DFT results

- CH₄ (I4̄3m, No. 217), at a pressure of 0.5 GPa: r²SCAN+D3(BJ) electron effective mass 0.63 m_e
- Al₂SbAsS₆Se₂ (P1, No. 1): TASK electron effective mass 0.96 m_e
- K2NiF4-type Ca₂SiO₄ (I4/mmm, No. 139), at a pressure of 16 GPa: GLLB-SC electron effective mass 0.65 m_e
- chalcopyrite AgGaS₂ (I4̄2d, No. 122), +1.2% (100) biaxial strain: HSE06 electron effective mass 0.19 m_e
- Cd₂Zn₃Se₅ (I4̄m2, No. 119): PBEsol electron effective mass 0.07 m_e
- MgIn2HfO6 (R-3), -1.5% uniaxial strain along [1-100]: GLLB-SC electron effective mass 0.40 m_e
- Sn₃PtSSe₇ (Cm, No. 8): r²SCAN+rVV10 electron effective mass 0.46 m_e
- AlNF (C2/m), on the lattice of InNF: sX-LDA (remark: doubtful: it relaxed to a cell whose proportions differ from the given one's by over 8%) electron effective mass 0.56 m_e